Computed values

## Ir7 Sc4 Si6 in Im-3m, #229
r2SCAN+SOC results
density of states within about 0.4 eV of the Fermi energy: 0.423 states/eV per atom

## Ge13 Si1 in R3m, #160
LDA results
remark: doubtful: it includes the strain energy of another functional's geometry
heat of formation: 0.01 eV/atom

## (100)-oriented MnP-type zirconium monotelluride surface, t$_{film}$ = 3.7 Å
PBE results
average nearest-neighbor distance ⟨d$_{NN}$⟩: 2.889 Å
distance between the top and bottom atomic planes of the slab: 3.431 Å
separation of the closest pair of atoms: 2.889 Å

## Br6 Cs2 Ge1 Sn1 in P4/mmm, #123
PET-OMat-S (machine-learned potential) results
second-order elastic constant C$_{44}$: 6.46 GPa

## Si3CGe2 in Cm, As substituting for Ge (site 4 of 4), 12.5% As
r2SCAN results
lattice parameter along the a axis: 13.55 Å
b: 3.662 Å
c: 8.542 Å
average distance from the dopant site to its 4 nearest neighbors: 2.394 Å
change in average atomic volume: 0.258 %

## Mo3 Se1 Te7 W1 in P3m1, #156, chlorine substitutional on tellurium (site 5 of 7), substitution level 1/28
r2SCAN+rVV10 results
substitution energy: -0.22 eV

## WMo in Cmmm, (100) surface, 6.3 Å film
PBEsol results
surface energy: 3.95 J m⁻²

## InGaN2 in Cm
PBEsol results
lattice parameter along the a axis: 12.33 Å
b: 3.347 Å
c: 5.840 Å
theoretical density: 6.622 g/cm3
average nearest-neighbor distance ⟨d$_{NN}$⟩: 1.999 Å
angle between the a and c axes of the conventional cell: 117.8 degrees

## C1 Ge1 Si2 in P3m1, #156, neutral missing silicon atom (site 1 of 4), 32-site supercell
PBEsol results
density of states within about 0.4 eV of the Fermi energy: 0.195 states/eV per atom

## (010)-oriented thallium(I) metavanadate surface in Pbcm, #57, t$_{film}$ = 11.0 Å
r2SCANh results
theoretical band-gap energy: 3.71 eV

## W2Mo2S7Te in Cm, neutral Mo interstitial, 24-atom cell, from the pure elements
optB86b-vdW results
remark: doubtful: it includes the strain energy of another functional's geometry
ΔE$_f$: 2.24 eV

## rocksalt lead monotelluride
HSE06@PBE results
theoretical widest band gap in the vicinity of the Fermi level: 1.109 eV
theoretical occupied-unoccupied gap: 1.109 eV
experiment: band gap 0.3 eV (298 K)

## antimony(III) selenide in Pnma, #62
r2SCAN+D3(BJ) results
hole effective mass (harmonic mean over directions): 0.425 m_e

## (11-20)-oriented hexagonal tungsten mononitride surface in P-6m2, #187, t$_{film}$ = 5.7 Å
PBE results
remark: doubtful
density of states within about 0.2 eV of the Fermi energy: 0.354 states/eV per atom

## TiTa3NbC5 in R3m
MACE-MPA-0 (machine-learned potential) results
polycrystalline shear modulus in the Voigt-Reuss-Hill approximation: 208.1 GPa
E$_{VRH}$: 518.9 GPa
second-order elastic constant C$_{11}$: 604.2 GPa
second-order elastic constant C$_{12}$: 191.9 GPa
second-order elastic constant C$_{13}$: 223.9 GPa
second-order elastic constant C$_{33}$: 584.4 GPa

## TaWSi4 in C2/m, (100) surface, 12.0 Å film
PBEsol results
work function Φ: 4.30 eV